Computed values

| Crystal | Case | Theory | Remark | Work function [eV] | Work function change upon surface modification [eV] |
|---|---|---|---|---|---|
| initially clean Ag(111) after adsorption of 3.5 Br atoms per nm² | surface area of 0.86 nm² per cell | rev-vdW-DF2//r2SCAN+rVV10 | r2SCAN+rVV10 missed its lab check on level shifts | 5.43 | 0.69 |